Compound & Space group & System & Method & Remark & Result \\
\hline
bond cleavage in HCHO* yielding CH$_{2}$* and O* on the Mo/N-terminated (001) facet of β-phase Mo$_{2}$N & - & - & r²SCAN+rVV10//rev-vdW-DF2 & the same calculation in rev-vdW-DF2 missed its lab check & E$_{a}$ from the adsorbed reactant 1.11 eV; E$_{TS}$ relative to the gas-phase reactant -1.43 eV \\
GeS$_{2}$ in non-crystalline form & - & reaction Ge-S + HF → Ge-F + H-S of one molecule with one Ge-S bond, once the molecule has reacted with one 2.35 Å bond between the attacked Ge (bonded to 2 S) and the leaving S (bonded to 2 Ge, bond angle 83°), selected for its low transition state & r²SCAN+rVV10 & a learned potential made the glass; the attacked bond doesn't fully break & Ge(attacked)–S(leaving) distance 2.79 angstrom; interatomic distance from the attacked Ge center to the F of the reacting molecule 1.81 angstrom; distance between the attacking molecule's fluorine and the transferring hydrogen 2.62 angstrom; interatomic distance between the departing S and the migrating H 1.35 angstrom \\
m-hafnium oxide & - & C–N defect pair (C$_\text{O}$–N$_\text{O}$), charge +2, spin 1/2, on the O site with 3 Hf at a mean 2.08 Å and the O site with 3 Hf at a mean 2.08 Å, about C1 symmetry, nucleus: Hf with 5 O at 2.05 to 2.15 Å, 1 N at 2.25 Å and 1 C at 2.27 Å, 2.27 Å from the atom with the most spin & DFT-HSE06 & hardly checked against measurements for such a metal; the orbital term is left out, and may be large; the isotropic part lacks core polarization & ¹⁷⁷Hf principal hyperfine coupling constant (smallest in magnitude) 13.2 MHz; principal component of A(¹⁷⁷Hf) with the second-largest magnitude -28.7 MHz; principal component of A(¹⁷⁷Hf) with the largest absolute value -37.5 MHz \\
gaseous AlCl3(AsH3) & - & name: (arsine)trichloroaluminium & binary-encounter-Bethe (BEB) theory on Hartree-Fock orbitals with an ωB97M-V threshold & not checked against measurements & total electron impact ionisation cross-section at 12 eV 0.146 Å²; total electron impact ionisation cross-section at 15 eV 1.97 Å²; total electron impact ionisation cross-section at 20 eV 6.25 Å²; total electron impact ionisation cross-section at 30 eV 11.7 Å²; total electron impact ionisation cross-section at 50 eV 15.8 Å²; total electron impact ionisation cross-section at 70 eV 16.4 Å² \\
gas-phase dissociative electron attachment e⁻ + ZnEt(OMe) → ZnEt + OCH3⁻ & - & - & CCSD(T)//ωB97X-D3(BJ) & not checked against measurements & thermochemical threshold E$_{th}$(0 K) 2.29 eV \\
substitutional Ti at the Si site 3.3 Å below the Ni/Si-terminated NiSi(010) surface & - & shortest axis b, longest axis c & BEEF-vdW on rescaled rev-vdW-DF2 geometries & the same calculation in rev-vdW-DF2 missed its lab check on pure metals & Ti-for-Si substitution energy vs. solid titanium and silicon 0.43 eV; segregation energy E$_{seg}$ with respect to the same type of site at a depth of 5.0 Å (negative if this site is favoured) -0.30 eV \\
amorphous SiO2 with 4.1 OH per nm², carrying the product of O-H* + Mo(NtBu)2(NMe2)2 → O-Mo(NtBu)2(NMe2)* + HNMe2 & - & reaction Mo(NtBu)2(NMe2)* + H2 → MoH(NtBu)2* + HNMe2, 1.45 nm² cell & r²SCAN+rVV10 & one patch of a glass that a learned potential made; the slab has a lower form & q$_{B}$(reacting Mo, TS) from Bader charge analysis 2.29 e; q$_{B}$(reacting N, TS) from Bader charge analysis -1.19 e \\
gas-phase reaction SiCl3(CH2CH2CH3) + SiH3OSiOSiH3 → SiCl(OSiH3)2(SiCl2(CH2CH2CH3)) & - & second reactant: a molecular model of a twofold Si, which is a silylene; surface modeled: silica & r²SCAN-D4//ωB97X-D3(BJ) & not checked against measurements & H(TS) − H(separated reactants) at 298 K on the singlet (S = 0) surface 33.2 kJ mol⁻¹ \\
gaseous Hf(NMe2)(OEt) & - & name: (dimethylamido)(ethoxo)hafnium & ωB97M-V//ωB97X-D3(BJ) & not checked against measurements & ionization energy without geometry relaxation 6.29 eV; IE_ad 5.97 eV \\
ferroelectric orthorhombic phase of ZrO$_{2}$ with 12.5% Ge on cation sites, the dopants in a cluster of adjacent sites & - & mechanically free, Zr$_{28}$Ge$_{4}$O$_{64}$ cell, monodomain, long axis as 1, polarization as 3, sign of P taken from the fluorite reference & r²SCAN+rVV10 & not checked against measurements & 33 component of the piezoelectric stress tensor e -1.99 C m⁻²; 31 component of the piezoelectric stress tensor e -1.80 C m⁻²; 32 component of the piezoelectric stress tensor e -1.84 C m⁻²; 15 component of the piezoelectric stress tensor e -0.35 C m⁻²; 24 component of the piezoelectric stress tensor e 0.70 C m⁻² \\
gas-phase reaction IrCp(vtms)(CO) → IrCp(vtms) + CO & - & vtms: vinyltrimethylsilane & ωB97M-V//PBE0-D3(BJ) & not checked against measurements & bond dissociation enthalpy at 298 K 200.3 kJ mol⁻¹; Gibbs free energy of reaction at 298 K and 1 bar 157 kJ mol⁻¹; Gibbs free energy of reaction at 500 K and 1 bar 126 kJ mol⁻¹; Gibbs free energy of reaction at 700 K and 1 bar 96 kJ mol⁻¹ \\
alpha-alumina & - & C–vacancy defect pair (C$_\text{Al}$–V$_\text{Al}$), charge 0, spin 1, about C1 symmetry, nucleus: Al with 6 O at 1.81 to 2.05 Å, 4.23 Å from the atom with the most spin & DD-PBE0 on HSE06 geometries & the ground state is unsure & ²⁷Al C$_{Q}$ 5.67 MHz; net spin within the atom's Voronoi cell -0.007 electrons \\
an intermediate of the gas-phase ligand exchange NiCp2 + Al(CH3)3 → Ni(CH3)Cp + Al(CH3)2Cp & - & triplet, with both the old and the new bonds & ωB97M-V//ωB97X-D3(BJ) & not checked against measurements & ΔH(298 K) relative to separated reactants 11.1 kJ mol⁻¹ \\
tetragonal Ge$_{2}$LaRu$_{2}$ & I4/mmm & geometry optimized at the r²SCAN level & LAK + Boltzmann transport with a constant mean free path & the same calculation in r2SCAN missed its lab check; so anisotropic that a polycrystal's value can lie far from the mean & apparent Hall density at T = 295 K based on the magnitude of the average R$_{H}$ 2.64 ×10²² cm⁻³; Hall-effect mobility at 295 K per nm of carrier mean free path 1.37 cm²/(V s) \\
CH$_{3}$C(C)C(CH$_{2}$)CH$_{3}$* dissociation to CH$_{3}$C(C)C(CH)CH$_{3}$* + H* at the (0001) surface of ruthenium & - & - & RPBE//rev-vdW-DF2 & - & E$_{a}$ from the adsorbed reactant 0.21 eV \\
stack of SiO2 on Si(001) (model 3) & - & int. 1 & TASK & one small model of the interface; the same calculation in HSE06 missed its lab check & valence band edge of Si relative to that of amorphous SiO$_{2}$ 3.24 eV; height of the amorphous SiO$_{2}$ conduction band edge above that of Si 4.25 eV \\
the reaction CH2N(C)CHC* → CH2NC* + CHC* on Ni-terminated δ-Ni2Si(100) (axes b < a < c) & - & - & optB88-vdW//rev-vdW-DF2 & the same calculation in rev-vdW-DF2 missed its lab check & E$_{a}$ from the adsorbed reactant 0.70 eV \\
gas-phase dissociative ionization e⁻ + Et2S → CH3CHSCH2CH3 + H⁺ + 2 e⁻ & - & parent molecule: diethyl sulfide & B2GP-PLYP-D3(BJ)//ωB97X-D3(BJ) & not checked against measurements & thermochemical threshold E$_{th}$(0 K) 17.39 eV \\
aqueous cleavage of the Si-O bond of Si(OH)2-O in the ring Si(OH)2O(SiH2O)3 (a cluster model of SiO2) by F⁻ & - & 1 M etchant, 3 more waters treated explicitly, associative channel & r²SCAN-D4/SMD//B3LYP-D4 & this method missed its lab check & relative Gibbs energy of the pre-reactive complex (25 °C, separated reactants as zero) 6.0 kJ mol⁻¹; relative Gibbs energy of TS1 (Si-F formation, 25 °C, separated reactants taken as zero) 28.0 kJ mol⁻¹; free energy of the adduct intermediate relative to the isolated reactants at 25 °C 22.7 kJ mol⁻¹; ΔG‡(TS2) with respect to the separated reactants for Si–O bond scission at 25 °C 49.8 kJ mol⁻¹; Gibbs free energy of the product complex relative to the separated reactants at 25 °C 18.3 kJ mol⁻¹ \\
Ti(OiPr)4 adsorbed on hydroxylated monoclinic ZrO2(-111), with 4.5 bridging OH per nm² & - & molecular adsorbate, areal density 0.56 nm⁻² & r²SCAN+rVV10 & a bond of the surface opens & q$_{ads}$ (Bader, net) -0.04 e; vacuum energy level shift on adsorption -0.49 eV \\
Mo(110) (clean surface) & - & Ru atom (bonded to 8 C, and to Mo of the surface) of intact adsorbed RuCpEt(CO)2, adsorbate coverage of 0.89 per nm² & r²SCAN+rVV10 & - & shortest Ru-C bond distance 2.05 angstrom; largest bond length d(Ru–C) 2.30 angstrom; d(Ru–Mo_surf) 2.73 angstrom; vertical distance above the highest heavy atom of the adsorbate-free surface 2.4 angstrom \\
AlN (wurtzite), Lu content 8.33% of cation sites & - & stress-free, one Al$_{44}$Lu$_{4}$N$_{48}$ SQS, homogeneous ferroelectric reversal along the path through the layered-hexagonal nonpolar reference & HSE06 on r²SCAN+rVV10 geometries & not checked against measurements & activation barrier for ferroelectric switching 203.7 meV per formula unit \\
gas-phase reaction AlH2(OH) → AlH + H2O & - & - & PBE0-D3(BJ) & not checked against measurements & Δ‡H at 298 K (one step) 292.5 kJ mol⁻¹; one-step activation entropy at 298 K and 1 bar 9 J/(mol K) \\
a-In–Ga–Zn–O with cation ratio In:Ga:Zn = 2:1:3 & - & O atom (bonded to 3 In and 1 Zn; 3.22 Å from the defect) at an O vacancy (charge 0; the missing O was bonded to 1 In and 2 Zn; nearest metals In at 1.2 Å, Zn at 2.3 Å, Zn at 2.4 Å, In at 3.0 Å and Zn at 3.1 Å) & DFT-r2SCAN & such values missed their lab check; a learned potential made the glass; includes a lasting rearrangement of the glass & oxygen-17 quadrupolar coupling C_Q 2.72 MHz; asymmetry parameter η of the electric field gradient tensor 0.63 \\